{"formula": "NaCl-type LaO", "xc": "r2SCAN+rVV10", "cell volume per atom [A^3/atom]": 17}